* Ga2Al2Se3S (P3m1), at 2 GPa: PET-OMAD-S+D3(BJ) (machine-learned potential) cell volume per atom 21.4 Å³/atom
* Cd<sub>2</sub>ZnS<sub>2</sub>Te (P3m1, No. 156), +0.75% uniaxial strain parallel to [1-100]: r2SCAN strain energy 0.189 meV per atom, σ (uniaxial, tension positive) 0.358 GPa
* CeCoNiAs2 (P4/nmm): SevenNet-l3i5 (machine-learned potential) cell volume per atom 16.3 Å³/atom
* bismuth tungstate (C2/m, No. 12): r2SCAN unit cell dimension a 16.23 Å, lattice parameter b 3.818 Å, c-axis lattice parameter 8.254 Å, ρ 9.264 g/cm³, mean nearest-neighbor separation 2.055 Å, angle between the a and c axes of the conventional cell 102.0 deg [measured: Bi2WO6 (Pca21): density 9.5 g/cm³]
* Pb<sub>4</sub>Sn<sub>2</sub>Se<sub>5</sub>Te (P3m1, No. 156), [1-100], [11-20] shear strain component = +3.6%: PBEsol mean nearest-neighbor separation 2.996 Å, d<sub>min</sub>(Sn–first shell) 2.950 Å, largest Sn–ligand distance in the first coordination shell 3.087 Å
* Nb<sub>2</sub>MnRu<sub>3</sub> (P4/mmm, No. 123): PBEsol (remark: not the ground state) computed band gap E<sub>g</sub> 0.00 eV
* CuRuBr6 (C2/m): r²SCAN+rVV10 cell volume per atom 26.5 Å³/atom
* AgZn<sub>5</sub> (P-62m, No. 189): PET-OMAD-S (machine-learned potential) elastic stiffness constant C<sub>44</sub> 48.44 GPa, ν<sub>H</sub> 0.332, polycrystalline longitudinal sound velocity 4.347 km/s, transverse acoustic velocity v<sub>T</sub> in polycrystalline form 2.182 km/s, elastic Debye temperature θ<sub>D</sub> 301.0 K
* Li<sub>10</sub>SnP<sub>2</sub>S<sub>12</sub> (P4<sub>2</sub>mc, No. 105): mBEEF computed minimum direct band gap 2.659 eV
* C<sub>18</sub>H<sub>14</sub>O<sub>2</sub>Te<sub>2</sub> (P-1, No. 2): HSE06+D3(BJ) computed minimum direct band gap 1.282 eV
* BaPdZn<sub>3</sub> (Pm-3m, No. 221): PBEsol lowest Γ-point phonon frequency excluding acoustic modes (imaginary reported as negative) -34.24 cm⁻¹
* C<sub>9</sub>H<sub>11</sub>NO<sub>3</sub> (P1, No. 1): r²SCAN+rVV10 (remark: doubtful) hole eff. mass (directional harmonic avg.) 7.167 m_0
* TaWMoN3 (R3), +1.5% uniaxial strain along [0001]: PBEsol cell volume per atom 10.2 Å³/atom
* VMnCo<sub>4</sub>Ga<sub>2</sub> (R-3m, No. 166), (0001) biaxial strain, ε = -1.5%: r2SCAN electronic density of states near the Fermi level (within about 0.4 eV) 0.543 states/eV per atom, spin polarisation near the Fermi level 33.97 %, largest on-site spin moment 3.267 Bohr magnetons, strain energy 7.094 meV per atom, average in-plane stress (tensile positive) -6.641 GPa
* C<sub>10</sub>H<sub>18</sub>Br<sub>2</sub>N<sub>4</sub>S<sub>2</sub>Sn (P-1, No. 2), P = 3 GPa: SCAN0 computed band gap E<sub>g</sub> 5.46 eV
* Ba3SrNi2As2O12 (P-4m2): CHGNet 0.3.0 (machine-learned potential) G<sub>H</sub> 62.46 GPa, Hill Young's modulus E<sub>H</sub> 163.9 GPa, elastic stiffness constant C<sub>11</sub> 234.6 GPa, elastic stiffness constant C<sub>12</sub> 99.18 GPa, elastic stiffness constant C<sub>13</sub> 110.8 GPa, elastic stiffness constant C<sub>33</sub> 201.5 GPa
* TaSn<sub>2</sub>S<sub>2</sub>Se<sub>4</sub> (P3m1, No. 156): rev-vdW-DF2 cell volume per atom 23.8 Å³/atom
* WMn<sub>2</sub>Ge (P4/mmm, No. 123), (001) biaxial strain, ε = +1.5%: r2SCAN electronic density of states near the Fermi level (within about 0.2 eV) 0.316 states/eV per atom, mean carrier speed at the Fermi energy 4.059 10⁵ m/s, strain energy 8.171 meV per atom, average in-plane stress (tensile positive) 6.994 GPa
* rock-salt indium monoselenide (Fm-3m, No. 225), P = 1.5 GPa: rSCAN cell volume per atom 24.5 Å³/atom
* U2Ni2In (P4/mbm), +2.4% biaxial strain in the (001) plane: r2SCAN electronic density of states near the Fermi level (within about 0.2 eV) 1.878 states/eV per atom, spin polarisation near the Fermi level 57.88 %, largest on-site spin moment 1.698 Bohr magnetons
* Y<sub>3</sub>RhAgPdGa<sub>3</sub> (P-6, No. 174), +1.5% uniaxial strain parallel to [11-20]: CHGNet 0.3.0 (machine-learned potential) strain energy 0.267 meV per atom, σ (uniaxial, tension positive) 0.275 GPa
* C<sub>8</sub>H<sub>26</sub>Al<sub>2</sub>N<sub>4</sub> (P-1, No. 2), P = 1.5 GPa: r²SCAN+D3(BJ) (remark: doubtful: the cell isn't fully relaxed) cell volume per atom 7.4 Å³/atom
* Cu4In4Se7S (Imm2), -2.4% uniaxial strain along [010]: PBEsol cell volume per atom 23.5 Å³/atom
* MnFe<sub>11</sub>Ir<sub>4</sub> (Pm-3m, No. 221), (001) biaxial strain, ε = -1.6%: PBEsol electronic density of states near the Fermi level (within about 0.4 eV) 1.050 states/eV per atom, spin polarisation near the Fermi level 6.60 %, largest on-site spin moment 2.532 Bohr magnetons, strain energy 5.182 meV per atom, average in-plane stress (tensile positive) -3.873 GPa
* NbVTi4Si2C8 (Pm): PBEsol electronic density of states near the Fermi level (within about 0.4 eV) 0.364 states/eV per atom
* EuMg<sub>5</sub> (P6/mmm, No. 191): SevenNet-l3i5 (machine-learned potential) bulk modulus K 31 GPa
* Na2TlBr3 (Immm): PET-OMat-S (machine-learned potential) (remark: without LO-TO splitting) top zone-centre optical mode 144 cm⁻¹
* CoPd<sub>2</sub>PtS<sub>6</sub> (R-3, No. 148): r2SCAN electronic density of states near the Fermi level (within about 0.2 eV) 0.487 states/eV per atom
* BaSb (P6<sub>3</sub>/mmc, No. 194): PBEsol electronic density of states near the Fermi level (within about 0.2 eV) 1.150 states/eV per atom, mean carrier speed at the Fermi energy 3.371 10⁵ m/s, structural energy difference relative to the P-62m form 340.0 meV per atom
* AgCu8 (I4/mmm): r2SCAN electronic density of states near the Fermi level (within about 0.2 eV) 0.284 states/eV per atom
* LaTeSe2O (#129): MACE-MPA-0 (machine-learned potential) bulk modulus K 63 GPa
* rutile nickel dioxide: rVV10 electronic density of states near the Fermi level (within about 0.2 eV) 0.927 states/eV per atom, spin polarisation near the Fermi level -54.84 %, largest on-site spin moment 0.214 Bohr magnetons, structural energy difference relative to the P-3m1 form 80.86 meV per atom